| compound | system | method | remark | result |
|---|---|---|---|---|
| hydroxylated hexagonal La2O3(0001), with 10.0 OH per nm² | S atom (in SH; bonded to H, and to La of the surface; accepting 5 H bonds from O) of reacted H2S (split into SH (on La) and H (on O)), coverage 0.83 per nm² | r2SCAN ΔSCF on r2SCAN+rVV10 geometries | its lab check passed, but had no case like this; one of several forms of this termination; the surface is metastable, as it has a lower form; other products may be lower; a little less sure, as it converged slowly | core-level S 2p3/2 binding energy (from the vacuum level of the adsorbate-free surface, calibrated to one measured line) 164.79 eV |
| clean (111)-oriented Cu₂O surface | S atom (bonded to H and C, and to Cu of the surface) of intact adsorbed EtSH, surface coverage 0.81 nm⁻² | r2SCAN ΔSCF on r2SCAN+rVV10 geometries | its lab check passed, but had no case like this; another termination may be more stable; the surface is metastable, as it has a lower form; less sure, as electrons probably drifted into a level that the hole pulls down | core-level S 2p3/2 binding energy (from the vacuum level of the adsorbate-free surface, calibrated to one measured line) 169.39 eV |
| α-cristobalite SiO₂(101) surface with 4.9 single silanol groups per nm² | S atom (in C8H19MoN2S; bonded to H and Mo; accepting an H bond from O) of the adsorbed product of the step O-Mo(NtBu)2(NMe2)* + H2S → O-Mo(NtBu)2(SH)* + HNMe2 (earlier: Mo(NtBu)2(NMe2)2 binds at O-H and loses NMe2 as HNMe2), surface coverage 0.61 nm⁻² | HSE06 ΔSCF on r2SCAN+rVV10 geometries | its lab check passed, but had no case like this; the product may have lower forms | core-level S 2p3/2 binding energy (from the vacuum level of the adsorbate-free surface, calibrated to one measured line) 168.19 eV |
| nitrided SiO2 on Si(001) | added S atom (bonded to 2 Si at 2.12 to 2.16 Å with an angle of 110°; 0.4 Å into the Si from the interface) at a regular Si-Si bond with added S (charge 0; 0.9 Å into the Si from the interface) in a stack | PBEsol ΔSCF on HSE06 geometries | atoms' shifts narrowly missed their lab check; one small model of the interface | core-level S 2p3/2 binding energy (from the valence band maximum of Si, calibrated to one measured line) 161.61 eV |